DFT results

crystal  case  theory  remark  result
amorphous SiO2 with 4.1 OH per nm²  N atom (in a molecule with no bond to the surface; bonded to 2 C and Sn; accepting an H bond from O) of intact adsorbed Sn(NMe2)4, coverage 0.69 per nm²  PBEsol ΔSCF on r2SCAN+rVV10 geometries  not checked against measurements; one small patch, and a learned potential made the glass; the surface is metastable, as it has a lower form; at best metastable, as a reacted form is lower  N 1s binding energy shift with respect to N bound to 2 C and one Sn in gas-phase TDMASn 1.29 eV
amorphous Si$_3$N$_4$ surface with 4.3 NH$_2$ and 4.3 NH groups per nm²  N atom (bonded to 2 C and Zr; one of 3 alike) of intact adsorbed Zr(NMe2)4, coverage = 0.86/nm2  HSE06 ΔSCF on r2SCAN+rVV10 geometries  not checked against measurements; one small patch, and a learned potential made the glass; the surface is metastable, as it has a lower form; partly dissociated, with a bond stretched by over 18%; a bond of the surface opens  N 1s core-level shift relative to N bonded to 2 C and Zr in gas-phase Zr(NMe2)4 -0.64 eV